DFT results

Crystal	Case	Functional	Remark	Screening function at an interatomic distance of 1.2 Å	Screening function at an interatomic distance of 1.3 Å	Screening function at an interatomic distance of 1.4 Å	Screening function at an interatomic distance of 1.5 Å	Screening function at an interatomic distance of 1.6 Å	Screening function at an interatomic distance of 1.8 Å
pair of neutral Ga and Br atoms in vacuum	lowest electronic state found, the interaction energy over the bare nuclei's repulsion	scalar-relativistic r2SCAN	not checked against measurements	0.00361	0.00246	0.00161	0.000969	0.000496	-0.000113